HSE06 predicts that Sr₂ZnN₂ (I4/mmm, no. 139) (remark: or more) has a hole mass in HSE06, in the heaviest direction of 50 mₑ.